free pair of neutral potassium and scandium atoms, lowest electronic state found, head-on collision, by centre-of-mass energy by scalar-relativistic PBE0 (remark: not checked against measurements) → distance of closest approach at 1 eV 2.322 Å, distance of closest approach at 3 eV 1.971 Å, distance of closest approach at 10 eV 1.618 Å, distance of closest approach at 30 eV 1.305 Å, distance of closest approach at 100 eV 0.966 Å, distance of closest approach at 300 eV 0.721 Å
WSi2 [I4/mmm], C11b structure, under a constant hydrostatic pressure of 8 GPa, in tension along [001], other stresses relaxed, stress and strain counted from the hydrostatic state by DFT-PBEsol → true stress at 1% elongation 5.57 GPa, true stress at 2.5% elongation 13.0 GPa, true stress at 5% elongation 23.1 GPa, true stress at 7.5% elongation 30.8 GPa
CoSi2, (331) surface, fluorite structure, unreconstructed, terrace ending in a whole Si-Co-Si layer, vicinal to (111), second lowest-energy edge termination in PBEsol at midway chemical potentials, whose least coordinated atom is Si with 4 neighbours, with 1 more Si atom per period than the crystal and its terraces would have by DFT-PBEsol (remark: not checked against measurements) → electron work function 5.2 eV
one In atom on free-standing monolayer 1H-MoSe2 with two Se vacancies, one in each face and as close as they can be by RPBE on r2SCAN+rVV10 geometries (remark: not checked against measurements; the top is a crossing of two electronic states) → penetration barrier through the sheet from the landing site 2.87 eV
initially clean diamond(100)-(2×1) with symmetric dimers after adsorption of 15.8 F atoms per nm², removal of one surface atom as CF(g), 1.01 nm² cell by RPBE//r2SCAN+rVV10 (remark: not checked against measurements; an upper bound; r2SCAN+rVV10's magnetism here may be an artefact) → energy of removal at the most favourable site found, using surface ligands where any are needed 7.43 eV
monoclinic IGZO (InGaZnO$_{4}$) [#10], F–F complex (F$_{O}$–F$_{i}$), Ga and Zn ordered in rows, charge +1, spin 1/2, on the O site with 2 Ga and 2 Zn at a mean 1.99 Å, about C1 symmetry, nucleus: In with 6 O at 2.16 to 2.23 Å, 5.15 Å from the atom with the most spin by DD-PBE0 on HSE06 geometries → C$_{Q}$(¹¹⁵In) 188 MHz, integrated spin magnetization in the atom's Voronoi volume -0.001 electrons
a C dangling bond (backed by three Si) near the interface of SiO2 on the polar faces of 4H-SiC, 0.8 Å into the 4H-SiC from interface 2, the C face, (000-1), of 4H-SiC against SiO2, total charge 0, reaction: C-F + H2O → C-OH + HF by HISS (remark: one path at one site in one model; the reactants have a lower arrangement; not checked against measurements) → forward barrier height 3.75 eV, reaction energy -0.17 eV
monoclinic Hf$_{0.5}$Zr$_{0.5}$O$_{2}$, space group P21/c, doped with ytterbium (12.5% of cation sites) and containing 3.12% compensating oxygen vacancies, stress-free, one quasi-random Hf14Zr14Yb4O62 cell by DFT-HSE06 (remark: not checked against measurements) → pseudocubic lattice parameter, shortest axis 5.189 Å, median of the three pseudocubic lattice parameters 5.196 Å, longest pseudocubic lattice constant 5.342 Å